| Formula | Symmetry | Theory | Hull distance [meV atom⁻¹] | Calculated density [g/cm3] |
|---|---|---|---|---|
| ZrV(PO4)2 | C2/m | r2SCAN+U | 44 | 3.86 |